Simulation summary

Compound, Method, Remark, Young's modulus [GPa]
amorphous Co₈₁P₁₉, r2SCAN meta-GGA, a learned potential made the glass, 144.012
amorphous Fe₅₀Co₃₁B₁₃C₆, r2SCAN meta-GGA, a learned potential made the glass, 159.998